Calculated properties

* Cs3PuO4(OH)2·3H2O (space group C2/c): r²SCAN and HSE06 wavenumber of the most intense infrared band 3105 cm-1, intensity of the strongest infrared line 4606 km/mol, infrared intensity sum 16729 km/mol, max. polar LO freq. 3716 cm-1